Compound  Space group  System  Method  Result
Zn2La2O5  Pnma  gap: HSE06, wavelength: 589, thickness: 500  an independent-particle absorption spectrum (r2SCAN, shifted to HSE06's gap)  calculated offset of the absorption edge above Eg 1.59 eV; n at 589 nm 2.06; birefringence at 589 nm 0.036
W4Nb3La7O30  P-1  -  an independent-particle absorption spectrum (r2SCAN, shifted to HSE06's gap)  calculated offset of the absorption edge above Eg 0.08 eV; birefringence at 589 nm 0.149; n at 589 nm 2.21
CuGdS2  P21/c  -  an independent-particle absorption spectrum (r2SCAN, shifted to HSE06's gap)  calculated offset of the absorption edge above Eg 0.05 eV; birefringence at 589 nm 0.185; n at 589 nm 3.17
strontium zirconium trioxide  Pnma  gap: HSE06, wavelength: 589, thickness: 500  an independent-particle absorption spectrum (r2SCAN, shifted to HSE06's gap)  calculated offset of the absorption edge above Eg 0.18 eV; n at 589 nm 2.02; birefringence at 589 nm 0.010